According to r2SCAN+rVV10, the stannous sulfate(100) surface [Pnma] (O (out of SO) termination above S (out of SO) and 2 O, from the bulk band edges) has an electron affinity (EA) of 3.8 eV.
According to r2SCAN with HSE06 band edges, a native oxygen interstitial in kyanite-type Al₂GeO₅ [P1̄] has a number of unpaired electrons in the +2 charge state of 2, a number of unpaired electrons in the +1 charge state of 1, a number of unpaired electrons in the 0 charge state of 0.00 and a number of unpaired electrons in the -2 charge state of 0.00.